{"formula": "4H-stannic sulfide", "xc": "r²SCAN+rVV10", "CBM effective mass [m0]": 0.42}
{"formula": "Ag2GeSbTe4", "sg": "P2/m", "xc": "r²SCAN+rVV10", "maximum ρλ over the transport axes [×10⁻¹⁶ Ω m²]": 26.3}
{"formula": "MgNi2H3", "sg": "No. 64", "xc": "r2SCAN meta-GGA", "wavelength of the reflectance dip [nm]": 610, "reflectivity at the dip [%]": 25}
{"formula": "La2Rh3CuAs4", "sg": "No. 115", "xc": "r2SCAN meta-GGA", "maximum ρλ over the transport axes [×10⁻¹⁶ Ω m²]": 54.5}